According to harmonic transition-state theory on rev-vdW-DF2, the reaction Mo(CH2CHCH2)Cp(CO)2* → Mo(CH2CHCH2)(CO)2* + (Cp)* on Mo(321) precovered with 1.8 (Cp) per nm² (1.67 nm² cell) (remark: this method missed its lab check on clean surfaces' barriers; the barrier may be far too high, as the path may not begin at the reactant's lowest pose; a lower path, on which other bonds change too, may exist; only an estimate, as no saddle converged; may be too fast, as any rise to the separated fragments isn't counted) has a log₁₀ of the reaction probability per gas-surface collision at 300 °C, without blocking by the layer of -1.7.

At the harmonic transition-state theory on RPBE//rev-vdW-DF2 level, the reaction CH3CH2OH* → CH3CH2O* + H* on Ru(0001) precovered with 1.3 COD per nm² (1.59 nm² cell, cod: 1,5-cyclooctadiene) (remark: any barrier to entering the layer is left out) shows a log₁₀ of the reaction probability per gas-surface collision at 300 °C, without blocking by the layer of -10.3.